First-principles data

When AgAu5Sn2 (Pm) is calculated with PBE, the ΔEf is 0.0 eV/atom.
We ran LDA on MoSSe (P-6m2) (-1.6% uniaxial strain along [1-100]) and found that its lowest optical-branch frequency at the BZ center (negative for an imaginary mode) is 32.22 cm⁻¹.
We ran rSCAN on TaNbCo6 (P-6m2) and found that its N(E) within ~0.2 eV of EF is 0.828 states/eV per atom.
When YBaCuRuO5 (P4mm) (under biaxial strain of +1.6% in the (001) plane, other dimensions fixed) is calculated with PBEsol (remark: doubtful), the largest single-site spin moment (m_max) is 0.463 μB.